hybrid DFT (HSE06) run on beta-Ga2O3 (C2/m, monoclinic), defect pair of Ca replacing Ga and N replacing O finished: magnetic moment (q = +3) = 1 Bohr magnetons, magnetic moment (q = -1) = 1 Bohr magnetons, magnetic moment (q = -2) = 0 Bohr magnetons